Calculations on Hf2Zr2C3Bi2 (0001) in P-3m1 (slab: large) with the study of adsorption in BEEF-vdW (on RPBE's structures) yield a σ_BEEF-vdW(ΔE_ads(O)) of 0.26 eV. With the study of adsorption in BEEF-vdW (on RPBE's structures), we obtain for Sn3Pt7 (100) in C2/m a σ_BEEF-vdW(ΔE_ads(O)) of 0.25 eV, a BEEF-vdW uncertainty in the adsorption energy of CO of 0.19 eV and a BEEF-vdW ensemble uncertainty in the adsorption energy difference between O and CO of 0.18 eV. With the study of adsorption in BEEF-vdW (on RPBE's structures), we obtain for the (001) surface of CoNi2 in Cmcm a σ_BEEF-vdW(ΔE_ads(O)) of 0.20 eV. Calculations on ZrHf2LiSe6 (0001) in P-31m (slab: large) with the study of adsorption in BEEF-vdW (on RPBE's structures) yield a σ_BEEF-vdW(ΔE_ads(O)) of 0.41 eV.